Simulation summary

TiGe7O16 (No. 10) was studied in HSE06, where its calculated E_g equals 3.19 eV.

Hg2SiSe4 (No. 121) was studied in r2SCAN, where its shear modulus G equals 14 GPa and its tensile modulus equals 35 GPa.

CuCmO2 (R-3m) was studied in r²SCAN+U, where its formation energy from the elements equals -2.43 eV per atom.

ScHfInN (No. 187) was studied in r2SCAN, where its crystallographic density D_x equals 8.65 g/cc, its decomposition energy (negative if stable) equals -2 meV/atom, its crystal binding energy relative to isolated atoms equals 5.67 eV per atom and its DOS at E_F equals 0.22 per eV per atom.